First-principles data

According to DFT-LDA, Ti2Ta3C5 [C2/m] has an electronic density of states near the Fermi level (within about 0.4 eV) of 0.301 states/eV per atom.
According to PBE+D3, the neutral Cd vacancy (VCd) in Sn2CdMgO6 [R3] (40-atom cell, from the pure elements) (remark: doubtful: it includes the strain energy of another functional's geometry) has a formation enthalpy of 6.23 eV.
At the r²SCAN level, a Mo substitutional on Nb (MoNb) (site 2 of 4) in Nb2AsP [P1] (1 in 12) shows a substitution energy of 1.02 eV.
According to DFT-LDA, Bi3As5 [R3m] has a theoretical ε(lowest unoccupied) − ε(highest occupied) of 0.000 eV.